crystal & symmetry & system & theory & result \\
\hline
AlGaN$_2$ & Pna2$_1$ & temperature: 600, bands: hse06, carriers: holes, doping: 19 & strained cells' levels (r2SCAN, without spin-orbit coupling) & DP constant for holes 3.5 eV \\
Ba2Al3Ge & Pmm2 & (111) surface & r²SCAN & surface formation energy 0.70 J/m2 \\